Crystal	Space group	Functional	Result
CrUO4	Pbcn	r2SCAN+U	hole effective mass along the a axis 2.8 mₑ; m*_h,∥c 14 mₑ
Cs2KMnCl6	I4/mmm, No. 139	r2SCAN+U+rVV10	m_h* (ab plane) 12 mₑ; m*_h,∥c 0.89 mₑ
Na4Cr3VSe8	R-3m, No. 166	r2SCAN	m_h* (ab plane) 3.0 mₑ; m*_h,∥c 4.1 mₑ
MnVSb2O8	Cmmm, No. 65	r2SCAN+U	hole effective mass along the b axis 6.4 mₑ; hole effective mass along the a axis 7.0 mₑ; m*_h,∥c 16 mₑ
Rb3Tb2DyTe6	C2/m, No. 12	r2SCAN+rVV10	hole effective mass along the b axis 0.37 mₑ; hole effective mass along the a axis 0.37 mₑ; hole effective mass perpendicular to the ab plane 2.5 mₑ
C7H7N3O2	Pc, No. 7	r2SCAN+rVV10	hole effective mass m_h* at 15° from [001] 6.1 mₑ; hole effective mass at 15 degrees from the direction perpendicular to the bc plane 11 mₑ
TlMoOI4	C2	r2SCAN+U+rVV10	hole effective mass at 17° from the normal to the ab plane 0.52 mₑ; hole effective mass along the b axis 1.8 mₑ; hole effective mass m_h* at 17° from [100] 4.3 mₑ
Zn2NiF6	C2/m, No. 12	r2SCAN+U	hole effective mass along the b axis 1.9 mₑ; hole effective mass at 25° from the normal to the ab plane 6.7 mₑ; effective hole mass m_h parallel to [10−1] 18 mₑ